Computed values

* surface reaction CH3CH(CH3)OH(ads) → CH3CH(CH2)OH(ads) + H(ads) on Cp-covered Mo(110) (2.3 Cp nm⁻²), 1.75 nm² surface supercell: rev-vdW-DF2 (remark: this method missed its lab check on clean surfaces' barriers; any barrier to entering the layer is left out) ETS relative to the gas-phase reactant -0.07 eV